Simulation summary

| compound | symmetry | functional | mean atomic volume [A^3/atom] |
|---|---|---|---|
| K3YPu2O9 | P-3m1, trigonal | DFT (r2SCAN) | 15.5 |